Simulation summary

At the PBEsol level, CoNiPt₂ (space group I-4m2) shows an unscreened plasma frequency along c of 4.915 eV, a (ρλ)_avg over directions of 7.194 10⁻¹⁶ Ω m², a bulk resistivity × MFP, basal plane of 6.763 10⁻¹⁶ Ω m² and a c-axis resistivity–mean free path product of 8.247 10⁻¹⁶ Ω m².
At the PBE level, Ru2Co (space group P-3m1) shows an unscreened plasma frequency along c of 6.750 eV, a (ρλ)_avg over directions of 4.119 10⁻¹⁶ Ω m², a bulk resistivity × MFP, basal plane of 3.703 10⁻¹⁶ Ω m² and a c-axis resistivity–mean free path product of 5.310 10⁻¹⁶ Ω m².
According to PBE, AlCo (space group P-6m2) has an unscreened plasma frequency along c of 8.243 eV, a (ρλ)_avg over directions of 7.916 10⁻¹⁶ Ω m², a bulk resistivity × MFP, basal plane of 11.16 10⁻¹⁶ Ω m² and a c-axis resistivity–mean free path product of 5.007 10⁻¹⁶ Ω m².
According to PBE, Ni₃Pt (space group P-6m2) (constrained to the Ni₃Fe lattice) has an unscreened plasma frequency along c of 5.781 eV, a (ρλ)_avg over directions of 4.807 10⁻¹⁶ Ω m², a bulk resistivity × MFP, basal plane of 4.713 10⁻¹⁶ Ω m² and a c-axis resistivity–mean free path product of 5.006 10⁻¹⁶ Ω m².
According to PBE, Co2PtPd (space group P4/mmm) has an unscreened plasma frequency along c of 6.036 eV, a (ρλ)_avg over directions of 6.695 10⁻¹⁶ Ω m², a bulk resistivity × MFP, basal plane of 6.326 10⁻¹⁶ Ω m² and a c-axis resistivity–mean free path product of 7.579 10⁻¹⁶ Ω m².
According to PBEsol, CoNi₂Pd (space group I-4m2) (constrained to the CoNi₂Cu lattice) has an unscreened plasma frequency along c of 5.927 eV, a (ρλ)_avg over directions of 5.871 10⁻¹⁶ Ω m², a bulk resistivity × MFP, basal plane of 5.433 10⁻¹⁶ Ω m² and a c-axis resistivity–mean free path product of 7.002 10⁻¹⁶ Ω m².
At the PBEsol level, CoFe₂Ni (space group I-4m2) shows an unscreened plasma frequency along c of 5.515 eV, a (ρλ)_avg over directions of 8.084 10⁻¹⁶ Ω m², a bulk resistivity × MFP, basal plane of 8.130 10⁻¹⁶ Ω m² and a c-axis resistivity–mean free path product of 7.993 10⁻¹⁶ Ω m².
According to PBEsol, Mo₃Ta (space group P4/mmm) (remark: doubtful) has an unscreened plasma frequency along c of 7.803 eV.